* cubic TiB in Fm-3m, on the lattice of TiC: DFT (PBEsol) mean distance to the nearest neighbour 2.147 Å, mean distance from the B site to its 6 nearest neighbours 2.147 Å
* V2GaO4 in Fd-3m, +2% equibiaxial strain in (110), other strain components zero: DFT-LDA mean distance to the nearest neighbour 1.896 Å, shortest distance from O to its first shell of neighbours 1.839 Å, longest distance from O to its first shell of neighbours 2.041 Å
* hexagonal Ge2Sb2Te5, -3% equibiaxial strain in (0001), other strain components zero: rev-vdW-DF2 mean distance to the nearest neighbour 2.947 Å, shortest distance from Sb to its first shell of neighbours 2.972 Å, longest distance from Sb to its first shell of neighbours 3.151 Å
* SnTiO3, sheet: DFT (PBEsol) mean distance to the nearest neighbour 1.989 Å, height between the outermost atoms 4.377 Å, lattice constant a 5.076 Å, mean distance from the Ti site to its 6 nearest neighbours 1.953 Å
* ScInAl2N4 in Pm, on the lattice of ScGaAl2N4: DFT (PBE) mean distance to the nearest neighbour 1.908 Å, mean distance from the In site to its 4 nearest neighbours 2.112 Å
* CdZnSnO4 in Imma, +1.6% equibiaxial strain in (010), other strain components zero: DFT (PBEsol) mean distance to the nearest neighbour 2.081 Å, shortest distance from O to its first shell of neighbours 1.989 Å, longest distance from O to its first shell of neighbours 2.359 Å
* ZrSn3S8, sheet, +1.2% biaxial strain in its plane: r2SCAN meta-GGA mean distance to the nearest neighbour 2.578 Å, height between the outermost atoms 2.937 Å, shortest distance from Zr to its first shell of neighbours 2.576 Å, longest distance from Zr to its first shell of neighbours 2.630 Å
* TiPSe3, nanosheet: DFT (PBEsol) mean distance to the nearest neighbour 2.316 Å, height between the outermost atoms 3.299 Å, lattice constant a 6.207 Å, mean distance from the Se site to its first shell of neighbours 2.252 Å
* GeS, nanosheet, ε_yy = +2.4%, other strain components zero, y in-plane and ⊥ shortest lattice vector: DFT (PBEsol) mean distance to the nearest neighbour 2.376 Å, height between the outermost atoms 2.441 Å, shortest distance from S to its first shell of neighbours 2.376 Å, longest distance from S to its first shell of neighbours 2.498 Å
* CuCl2, nanosheet: DFT (PBE) mean distance to the nearest neighbour 2.277 Å, height between the outermost atoms 2.769 Å, shortest distance from Cu to its first shell of neighbours 2.277 Å, longest distance from Cu to its first shell of neighbours 2.277 Å
* Ni3Sb2PCl in C2, -3% uniaxial strain along [001], other dimensions held: DFT (PBEsol) mean distance to the nearest neighbour 2.292 Å, shortest distance from Ni to its first shell of neighbours 2.136 Å, longest distance from Ni to its first shell of neighbours 2.302 Å
* rock-salt AgCl, shear strain of +4.5% between the [001] and [110] directions: DFT (PBEsol) mean distance to the nearest neighbour 2.723 Å, shortest distance from Ag to its first shell of neighbours 2.723 Å, longest distance from Ag to its first shell of neighbours 2.723 Å
* CoNi3Si8 in P4/mmm, +3.38% shear strain between [110] and [001]: DFT-LDA mean distance to the nearest neighbour 2.281 Å, shortest distance from Si to its first shell of neighbours 2.278 Å, longest distance from Si to its first shell of neighbours 2.715 Å
* ordered In0.5Ga0.5S, nanosheet, isotropic in-plane strain of +2%: DFT (PBE) mean distance to the nearest neighbour 2.483 Å, height between the outermost atoms 4.870 Å, shortest distance from S to its first shell of neighbours 2.437 Å, longest distance from S to its first shell of neighbours 2.529 Å
* CrW2CN2 in Imm2, at the lattice parameters of CrNb2CN2: DFT (PBEsol) mean distance to the nearest neighbour 2.100 Å, mean distance from the W site to its 6 nearest neighbours 2.191 Å
* Li3Co2VO6 in C2/m, uniaxial [010] strain of -3%, laterally clamped: DFT (PBEsol) mean distance to the nearest neighbour 1.950 Å, shortest distance from V to its first shell of neighbours 1.961 Å, longest distance from V to its first shell of neighbours 1.973 Å